Crystal  Case  Theory  Remark  Result
amorphous HfO2 with 6.7 OH/nm²  reaction O-H* + MoO2Cl2 → O-MoO2Cl* + HCl at a full inhibitor layer of bis(dimethylamino)dimethylsilane (bound by SiMe2(NMe2)2 + H* → SiC4H12N* + C2H7N; 1.7 per nm²), less one molecule per cell,, cell footprint 1.19 nm², gas pressure set to 10 Pa  transition-state theory on rev-vdW-DF2//r2SCAN+rVV10  not checked against measurements; one patch of a glass that a learned potential made; with estimated vibrations  EA (Arrhenius) for volatile product desorption at 400 °C 0.43 eV; lg(k_des/s⁻¹) for gaseous product desorption, T = 400 °C 12.5
clean TiN (100) facet  reaction [C2H2N3]* + Mo(CO)6 → [C2H2N3]Mo(CO)5* + CO at a full inhibitor layer of 1,2,4-triazole (bound by triazole → C2H2N3* + ½ H2; 5.6 per nm²), lateral cell area: 1.78 nm²  rev-vdW-DF2//r2SCAN+rVV10  not checked against measurements; from a constrained structure, not a true saddle  ΔE‡ relative to the separated reactants 0.64 eV; transition-state energy relative to the adsorbed state 1.18 eV
clean (110) facet of Mo  reaction [C6H5N]H* + Al(iBu)3 → [C6H5N]Al(iBu)2* + isobutane (Al(iBu)3 = triisobutylaluminium) at a full inhibitor layer of aniline (bound by aniline → C6H6N* + ½ H2; 2.6 per nm²), cell footprint 1.54 nm², gas pressure set to 10 Pa  transition-state theory on r2SCAN+rVV10  not checked against measurements; with estimated vibrations  log10 of net reaction events per site per second at 150 °C, disregarding competing reactions -2.0; log10 of net reaction events per site per second at 250 °C, disregarding competing reactions -2.3; log10 of net reaction events per site per second at 350 °C, disregarding competing reactions -2.5
clean (111) facet of Pt  reaction Ru(tmm)(CO)3 → Ru(tmm)(CO)2* + CO* (Ru(tmm)(CO)3 = tricarbonyl(trimethylenemethane)ruthenium) at a full inhibitor layer of acetic acid (bound by AcOH → C2H3O2* + ½ H2; 7.2 per nm²), less one molecule per cell,, lateral cell area: 1.67 nm²  r2SCAN+rVV10  not checked against measurements; a spectator ligand has slipped on or left its metal; a surface atom is drawn up, over an unknown barrier; includes a rearrangement of the surface; the inhibitors move aside, over an unknown barrier  adsorbed-product state energy with respect to the isolated reactants 1.56 eV
β-Si3N4(0001) surface with 6.0 Cl atoms and 6.0 NH groups per nm²  reaction Ru(dmbd)(CO)3 → Ru(dmbd)(CO)2* + CO (Ru(dmbd)(CO)3 = tricarbonyl(2,3-dimethylbutadiene)ruthenium), lateral cell area: 1.50 nm²  ωB97M-V//r2SCAN+rVV10  r2SCAN+rVV10 missed its lab check on barriers  transition-state energy relative to the adsorbed state 1.54 eV; ΔE‡ relative to the separated reactants 1.00 eV
amorphous Al2O3 with 7.2 OH/nm²  reaction C8H11O3Si* + H* → C8H12O3Si at a full inhibitor layer of trimethoxy(phenyl)silane (bound by SiPh(OMe)3 + H* → SiC8H11O2* + CH4O; 1.8 per nm²), lateral cell area: 1.11 nm²  rev-vdW-DF2//r2SCAN+rVV10  r2SCAN+rVV10 missed its lab check on layers' densities and losses; one patch of a glass that a learned potential made; the slab has a lower form  barrier height 0.56 eV; reaction energy ΔE, products in the adsorbed state 0.54 eV; overall reaction energy to the desorbed, non-interacting products 1.80 eV; desorption energy of the gaseous by-product 1.26 eV
hydroxyl-covered wurtzite ZnO(0001) (bridging OH coverage 5.6 nm⁻²)  HfCl4 adsorbed on a full inhibitor layer of (dimethylamino)trimethylsilane (bound by SiMe3(NMe2) + H* → SiC3H9* + C2H7N; 2.8 per nm²), lateral cell area: 1.44 nm²  r2SCAN+rVV10  not checked against measurements; it binds more strongly between the inhibitors; the polar slab has an unscreened field  E_ads of the molecule (negative = bound) -0.33 eV
Si(100)-2×1 fully covered by H–Si–Si–OH dimers with the same orientation along the row  reaction Si-H* + MoCl5 → Si-Cl* + MoHCl4 at a full inhibitor layer of (dimethylamino)trimethylsilane (bound by SiMe3(NMe2) + H* → SiC3H9* + C2H7N; 3.4 per nm²), less one molecule per cell,, cell footprint 1.18 nm², gas pressure set to 10 Pa  transition-state theory on r2SCAN+rVV10  not checked against measurements; an electron may have moved between the precursor and the surface; an unconfirmed saddle; with estimated vibrations  log10 of net reaction events per site per second at 250 °C, disregarding competing reactions -4.0; log10 of net reaction events per site per second at 400 °C, disregarding competing reactions -3.2; log10 of net reaction events per site per second at 550 °C, disregarding competing reactions -2.6
clean (110) facet of W  trichloro(cyclopentadienyl)hafnium adsorbed on a full inhibitor layer of aniline (bound by aniline → C6H6N* + ½ H2; 2.7 per nm²), less one molecule per cell,, lateral cell area: 1.48 nm²  r2SCAN+rVV10  not checked against measurements  E_ads of the molecule (negative = bound) -1.86 eV
uncovered cubic TaN(100) in a distorted form  pentakis(dimethylamido)tantalum adsorbed on a full inhibitor layer of aniline (bound by aniline → C6H6N* + ½ H2; 3.9 per nm²), lateral cell area: 1.54 nm²  transition-state theory on r2SCAN+rVV10  not checked against measurements; its electronic state is in doubt; the ideal slab's distortion is peculiar to this cell; with estimated vibrations  common logarithm of k_des in s⁻¹ for the molecularly adsorbed species leaving intact at 150 °C 12.4
hydroxylated m-ZrO2(-111) slab carrying 4.5 bridging OH per nm²  reaction O-H* + MoO2(acac)2 → O-MoO(OH)(acac)2* (MoO2(acac)2 = bis(acetylacetonato)dioxomolybdenum), lateral cell area: 1.33 nm²  ωB97M-V//r2SCAN+rVV10  r2SCAN+rVV10 missed its lab check on barriers; crowded by its periodic images  ΔE‡ relative to the separated reactants -0.36 eV
amorphous InGaZnO4 with 6.9 OH/nm²  reaction O-H* + Hf(NEtMe)4 → O-Hf(NEtMe)3* + HNEtMe (Hf(NEtMe)4 = tetrakis(ethylmethylamido)hafnium), cell footprint 2.33 nm², gas pressure set to 10 Pa  transition-state theory on r2SCAN+rVV10  this method missed its lab check on sticking probabilities; includes a rearrangement of the surface; one patch of a glass that a learned potential made; other bonds change too; the adsorbed molecule has a nearly broken bond; the slab has a lower form  log10 of net reaction events per site per second at 150 °C, disregarding competing reactions 4.1; log10 of net reaction events per site per second at 250 °C, disregarding competing reactions 4.1; log10 of net reaction events per site per second at 350 °C, disregarding competing reactions 4.0; log10 of net reaction events per site per second at 450 °C, disregarding competing reactions 4.0